Simulation summary

Formula & Space group & Functional & Result \\
\hline
ordered Sn$_{0.5}$Ge$_{0.5}$Se & Pmc2$_{1}$ & r2SCAN+rVV10 & frequency of the lowest Γ-point optical mode 35 cm-1; frequency of the highest optical mode at the Γ point (LO–TO splitting included) 222 cm-1 \\
Ga$_{2}$BaSiS$_{6}$ & P1 & r2SCAN+rVV10 & frequency of the lowest Γ-point optical mode 63 cm-1; frequency of the highest optical mode at the Γ point (LO–TO splitting included) 558 cm-1; mean polar phonon frequency 84 cm-1 \\
H$_7$IrLiNi & R3m, #160 & DFT (PBEsol) & frequency of the lowest Γ-point optical mode -135 cm-1; maximum phonon frequency ω$_{max}$ at the Gamma point (no NAC) 2176 cm-1 \\
Li$_{4}$Ge$_{4}$Te$_{3}$Se$_{3}$ & Cm & r2SCAN+rVV10 & frequency of the lowest Γ-point optical mode -24 cm-1; frequency of the highest optical mode at the Γ point (LO–TO splitting included) 390 cm-1 \\
BaGeP$_{2}$S$_{6}$ & Pc & r2SCAN+rVV10 & frequency of the lowest Γ-point optical mode 46 cm-1; frequency of the highest optical mode at the Γ point (LO–TO splitting included) 644 cm-1; mean polar phonon frequency 111 cm-1 \\
InOBr & Pmmn & r2SCAN+rVV10 & frequency of the lowest Γ-point optical mode 50 cm-1; frequency of the highest optical mode at the Γ point (LO–TO splitting included) 631 cm-1; smallest principal static dielectric constant 5.39 \\
CdNa$_{4}$Sb$_{2}$ & R$\bar{3}$m & r2SCAN+rVV10 & frequency of the lowest Γ-point optical mode 19 cm-1; frequency of the highest optical mode at the Γ point (LO–TO splitting included) 234 cm-1 \\
Ca$_{3}$Li$_{2}$Ge$_{2}$Te$_{6}$ & R$\bar{3}$m & r2SCAN+rVV10 & frequency of the lowest Γ-point optical mode 33 cm-1; frequency of the highest optical mode at the Γ point (LO–TO splitting included) 359 cm-1; mean polar phonon frequency 40 cm-1 \\
yavapaiite-type BaSnP$_{2}$O$_{8}$ & - & r2SCAN+rVV10 & frequency of the lowest Γ-point optical mode 61 cm-1; frequency of the highest optical mode at the Γ point (LO–TO splitting included) 1201 cm-1 \\
CdAu2O4 & I41/a & r2SCAN meta-GGA & frequency of the lowest Γ-point optical mode 71 cm-1; maximum phonon frequency ω$_{max}$ at the Gamma point (no NAC) 630 cm-1 \\
NaPa3O8 & Cmmm & r2SCAN+rVV10 & frequency of the lowest Γ-point optical mode 88 cm-1; frequency of the highest optical mode at the Γ point (LO–TO splitting included) 674 cm-1 \\
Sn$_{2}$GeBr$_{6}$ & C2/m & r2SCAN+rVV10 & frequency of the lowest Γ-point optical mode -66 cm-1; frequency of the highest optical mode at the Γ point (LO–TO splitting included) 182 cm-1 \\
LiNd3SiSe4S3 & P63 & r2SCAN+rVV10 & frequency of the lowest Γ-point optical mode 34 cm-1; frequency of the highest optical mode at the Γ point (LO–TO splitting included) 448 cm-1; mean polar phonon frequency 121 cm-1 \\
Na$_{3}$PO$_{4}$ & Cmcm & r2SCAN+rVV10 & frequency of the lowest Γ-point optical mode 16 cm-1; frequency of the highest optical mode at the Γ point (LO–TO splitting included) 1103 cm-1 \\
ordered Sn$_{0.5}$Ge$_{0.5}$Te & Cm & r2SCAN+rVV10 & frequency of the lowest Γ-point optical mode 67 cm-1; frequency of the highest optical mode at the Γ point (LO–TO splitting included) 159 cm-1 \\
SrCl$_{2}$O$_{4}$ & Ccce & r2SCAN+rVV10 & frequency of the lowest Γ-point optical mode 94 cm-1; frequency of the highest optical mode at the Γ point (LO–TO splitting included) 889 cm-1 \\
Au$_{3}$RbTe$_{2}$ & P$\bar{3}$m1 & r2SCAN+rVV10 & frequency of the lowest Γ-point optical mode 20 cm-1; frequency of the highest optical mode at the Γ point (LO–TO splitting included) 207 cm-1 \\
K2SrBe2F8 & R-3m & r2SCAN+rVV10 & frequency of the lowest Γ-point optical mode -63 cm-1; frequency of the highest optical mode at the Γ point (LO–TO splitting included) 917 cm-1 \\
CsKSe3 & Cmc21 & r2SCAN+rVV10 & frequency of the lowest Γ-point optical mode 38 cm-1; frequency of the highest optical mode at the Γ point (LO–TO splitting included) 258 cm-1 \\